First-principles data

gaseous V(NMe2)3 (name: tris(dimethylamido)vanadium) was studied in ωB97X-D3(BJ), where its zero-point vibrational energy (ZPVE) equals 6.689 eV.
An O atom (bonded to 2 In and 2 Zn; to 2 In and 1 Zn without the defect; 2.59 Å from the defect) at interstitial H (charge -1; as H on metal; nearest metals Zn at 1.7 Å, In at 1.9 Å, In at 2.8 Å, Zn at 3.0 Å and Zn at 3.2 Å) in amorphous multicomponent oxide with In, Ga and Zn cations in a mole ratio of 3:1:2 was studied in r²SCAN (remark: such values missed their lab check; a learned potential made the glass; usually not the lowest form at this charge; includes a lasting rearrangement of the glass), where its ¹⁷O QCC (C_Q) equals 2.71 MHz and its electric field gradient asymmetry parameter equals 0.18.
EtNH2 adsorbed on bare α-Al2O3(0001) (associative (non-dissociative) adsorption at 0.73 nm⁻²) was studied in ωB97M-V//r2SCAN+rVV10, where its adsorption energy, defined as E(adsorbate/surface) − E(surface) − E(free adsorbate) equals -2.14 eV.
Within transition-state theory on ωB97M-V//r2SCAN+rVV10, the reaction OH* + OctPO3H2 → C8H18O3P* + H2O (OctPO3H2 = octylphosphonic acid) on amorphous SiO2 with 4.1 OH per nm² (2.90 nm² cell, gas at 10 Pa) (remark: r2SCAN+rVV10 missed its lab check on sticking probabilities; one patch of a glass that a learned potential made; the slab has a lower form; with estimated vibrations) is found to have an Arrhenius activation energy of the reaction from the adsorbed state at 250 °C of 0.95 eV, a log10 of the rate constant from the adsorbed state in s⁻¹ at 250 °C of 2.6, a base-10 logarithm of the reverse rate coefficient in s⁻¹ at 250 °C of 6.1 and a lg of the reactive collision probability at the surface at 250 °C of -2.3.
Within ωB97M-V//ωB97X-D3(BJ), gaseous TeOF3 (name: trifluorooxotellurium) (remark: not checked against measurements) is found to have a vertical IP of 12.55 eV, an E(neutral) − E(anion) with both at the neutral equilibrium geometry of 3.63 eV and a vertical detachment energy (VDE) of the anion of 5.45 eV.
Within r2SCAN+rVV10, benzotriazole adsorbed on hydroxylated monoclinic HfO2(-111), with 2.3 terminal OH and 2.3 bridging OH per nm² (associative (non-dissociative) adsorption at 0.76 nm⁻²) is found to have a distortion energy of the surface on adsorption of 0.35 eV, a deformation energy of the adsorbate of 0.17 eV, a ΔE_int of the deformed adsorbate and slab of -2.25 eV and a change in nonlocal dispersion energy on adsorption of -0.34 eV.
Within optB88-vdW//rev-vdW-DF2, CHCCHCC adsorbed on Al/Rh-terminated RhAl(110) (remark: the same calculation in rev-vdW-DF2 missed its lab check) is found to have a reaction energy of formation from gaseous CH4 and gaseous H2 of 7.59 eV.
The point defect Si_C in 4H-SiC (4H polytype, charge +1, spin 1/2, on the quasi-cubic site of C, about C1 symmetry, nucleus: Si with 4 C at 1.88 to 1.90 Å, 4.78 Å from the atom with the most spin) was studied in HSE06 (remark: rough, as it's sensitive to the k-mesh; the isotropic part lacks core polarization), where its ²⁹Si HFC A_xx (principal value of smallest magnitude) equals 2.62 MHz, its median-magnitude eigenvalue of A(²⁹Si) equals 13.5 MHz and its largest-magnitude principal component of A(²⁹Si) equals 14.1 MHz.